First-principles data

ordered GeS0.25Se0.75 (Pm, monoclinic), -1.6% biaxial strain in the (001) plane | rev-vdW-DF2 | longest distance from Ge to its first shell of neighbours 2.609 Å | strain normal to the (001) plane 0.540 %
ordered PbSi0.5Ge1.5 (Cm, monoclinic), +2.4% uniaxial strain along [001] | DFT (PBEsol) | longest distance from Ge to its first shell of neighbours 2.737 Å | mean transverse strain -0.769 %